DFT results

| Compound | Case | Method | Nearest-neighbor magnetic coupling J1 (exact exchange only, positive = antiferromagnetic) [meV] |
|---|---|---|---|
| cubic perovskite potassium trifluoronickelate | u change: 4.0 | Exact exchange alone, on PBE+U's orbitals | 0.900 |